WMn2Si in Fm-3m, (110) surface, 8.1 Å film by PBEsol → mean nearest-neighbor separation 2.442 Å, vertical distance between the film's topmost and bottommost nuclei 6.242 Å, shortest nearest-neighbor distance 2.414 Å
Pd3Zn2O8 in C2/m, (100) surface, 9.4 Å film by HISS → ionization energy 8.7 eV
ordered Zr0.2Ti0.8 in No. 12, Sc_Ti defect, substituted fraction x = 1/24 by PET-OMat-S (machine-learned potential) → substitution energy E_sub 0.2 eV
MgS2(11-20) surface in No. 166, 9.8 Å thick film by LDA (remark: doubtful: it includes the strain energy of another functional's geometry) → surface formation energy 0.8 J m-2
LaNiIn in No. 157, Cd_In defect, substituted fraction x = 1/9 by LDA (remark: doubtful: it includes the strain energy of another functional's geometry) → substitution energy E_sub 0.5 eV
InGaAl4As6 in No. 156, Al_As^{×} defect (site 2 of 6), pure-element reservoirs, 48-atom supercell by MACE-MPA-0 (machine-learned potential) → E_f 2.5 eV
MgCdZn2O4 in Cmmm, F substituting for O (next to 2 Cd, 2 Mg and 2 Zn), 1 in 16 by PBEsol → substitution energy E_sub -0.1 eV
boron disulfide (BS2) in No. 14, C_B defect (site 2 of 2), substituted fraction x = 1/8 by rVV10 → substitution energy E_sub 3.0 eV
ordered Cd0.8Hg0.2S0.8Se0.2(010) surface in No. 44, 6.3 Å thick film by r2SCAN → electron affinity (EA) 4.1 eV
PtAl, (110) thin film, approx. thickness 9 Å, In instead of the outermost Al by PBEsol → electron work function 4.1 eV
ScV2B6 in No. 191, Nb_V defect, substituted fraction x = 1/12 by r2SCAN → substitution energy E_sub -0.1 eV
Sc4S3 in No. 65 by r2SCAN → mean density of states in a window of roughly ±0.4 eV centred on EF 0.534 states/eV per atom
Sr2PdIn2Sn4 in No. 139 by r²SCAN+D3(BJ)-ATM → formation energy per atom -0.5 eV/atom
Sc5Ge2Te2 in No. 64, Si_Ge defect, substituted fraction x = 1/8 by HSE06 → mean density of states in a window of roughly ±0.4 eV centred on EF 0.632 states/eV per atom
MoSSe in R3m, sheet, 1 layer by HSE06+D3 → theoretical direct band gap 2.178 eV, hole conductivity effective mass (directional harmonic mean) 0.542 mₑ
Ti3Pd5 in No. 123, Li_Ti defect (next to 9 Pd and 5 Ti), substituted fraction x = 1/12 by PBEsol → mean density of states in a window of roughly ±0.4 eV centred on EF 0.699 states/eV per atom